crystal & space group & system & theory & remark & result \\
\hline
CsTiTeSe & Pmm2, #25 & - & DFT (LDA) & - & V/N 37 Å³ per atom \\
lanthanum lutetium aluminum oxide (LaLuAl$_2$O$_6$) & I-42m, #121 & +3.6% [001] uniaxial strain & PET-OMAD-S (machine-learned potential) & - & strain energy per atom 9.880 meV atom⁻¹; uniaxial stress (tension positive) 8.222 GPa \\
HfCrN2 & P3m1 & - & PET-OMat-S (machine-learned potential) & - & c$_{44}$ 46.68 GPa; Poisson's ratio (Hill) 0.338; polycrystalline longitudinal elastic wave velocity v$_l$ 4.807 km/s; aggregate shear-wave velocity V$_S$ 2.378 km/s; θ$_D$ from the mean sound velocity 340.2 K \\
SnSi$_3$O$_8$ & C2, #5 & - & DFT (LDA) & doubtful & hole conductivity effective mass (directional harmonic mean) 4.107 mₑ \\